{"compound": "beta-MnSe", "method": "DFT-PBEsol", "elastic stiffness c44 [GPa]": 17.16, "largest local spin magnetic moment μ_spin [μ_B]": 4.289, "polycrystalline Poisson's ratio ν (Hill average)": 0.365, "longitudinal sound velocity v_l (polycrystalline) [km/s]": 3.513, "aggregate shear-wave velocity V_S [km/s]": 1.621, "θ_D from elastic constants [K]": 187.0, "measured": "MnSe (cubic, Fm-3m): Debye temperature 360 K"}
{"compound": "NiGeO3", "space_group": "R-3", "method": "PET-OMat-S (machine-learned potential)", "elastic stiffness c44 [GPa]": 82.54, "polycrystalline Poisson's ratio ν (Hill average)": 0.280, "longitudinal sound velocity v_l (polycrystalline) [km/s]": 7.181, "aggregate shear-wave velocity V_S [km/s]": 3.973, "θ_D from elastic constants [K]": 612.3}
{"compound": "Ta4Nb3N7", "space_group": "P-6m2", "method": "MACE-MPA-0 (machine-learned potential)", "elastic stiffness c44 [GPa]": 122.7, "polycrystalline Poisson's ratio ν (Hill average)": 0.312}
{"compound": "WCo2Al", "space_group": "P4/mmm", "method": "EAM (force field)", "elastic stiffness c44 [GPa]": 81.45, "polycrystalline Poisson's ratio ν (Hill average)": 0.340, "longitudinal sound velocity v_l (polycrystalline) [km/s]": 4.441, "aggregate shear-wave velocity V_S [km/s]": 2.186, "θ_D from elastic constants [K]": 304.6}
{"compound": "Na2LiCoH6", "space_group": "P-3m1", "method": "MACE-MPA-0 (machine-learned potential)", "elastic stiffness c44 [GPa]": 7.23, "polycrystalline Poisson's ratio ν (Hill average)": 0.282, "longitudinal sound velocity v_l (polycrystalline) [km/s]": 5.353, "aggregate shear-wave velocity V_S [km/s]": 2.951, "θ_D from elastic constants [K]": 446.6}
{"compound": "ZrTi2Pt3Si3", "space_group": "P3m1", "method": "SevenNet-0 (machine-learned potential)", "elastic stiffness c44 [GPa]": 20.44, "polycrystalline Poisson's ratio ν (Hill average)": 0.437, "longitudinal sound velocity v_l (polycrystalline) [km/s]": 4.533, "aggregate shear-wave velocity V_S [km/s]": 1.518, "θ_D from elastic constants [K]": 196.7}
{"compound": "Cs5AuAs2", "space_group": "R-3m", "method": "PET-OMat-S (machine-learned potential)", "elastic stiffness c44 [GPa]": 3.83, "polycrystalline Poisson's ratio ν (Hill average)": 0.332, "longitudinal sound velocity v_l (polycrystalline) [km/s]": 2.050, "aggregate shear-wave velocity V_S [km/s]": 1.029, "θ_D from elastic constants [K]": 98.95}
{"compound": "WRh2Al", "space_group": "P4/mmm", "method": "PET-MAD-S 1.6 (machine-learned potential)", "elastic stiffness c44 [GPa]": 136.2, "polycrystalline Poisson's ratio ν (Hill average)": 0.267, "longitudinal sound velocity v_l (polycrystalline) [km/s]": 5.482, "aggregate shear-wave velocity V_S [km/s]": 3.089, "θ_D from elastic constants [K]": 425.1}